a MgB7(001) (Imma)/TiS2(0001) (P-3m1) junction was studied in r2SCAN+rVV10, where its work of separation equals 1.43 J/m², its shortest distance across equals 1.85 Å and its interface dipole equals -1.92 eV. Within r2SCAN+rVV10, P42/nmc HfO2(100) on Fm-3m GeTe(110) is found to have a work of separation of 0.81 J/m², a shortest distance across of 1.87 Å and an interface dipole of -1.35 eV. Fm-3m NdSb(100) on Fd-3m Lu2Ti2O7(100) was studied in r2SCAN+rVV10 (remark: this method failed a lab check: work of separation), where its work of separation equals 0.81 J/m². a PtSi(101) (Pnma)/Bi2Se3(0001) (R-3m) junction was studied in r2SCAN+rVV10 (remark: this method failed a lab check: work of separation), where its work of separation equals 0.64 J/m².